Computed values

| compound | symmetry | system | theory | remark | surface formation energy [J/m²] |
|---|---|---|---|---|---|
| PtNi2 | Immm | (001) surface, 3.9 Å film | DFT (r2SCAN) | doubtful: it includes the strain energy of another functional's geometry | 2.14 |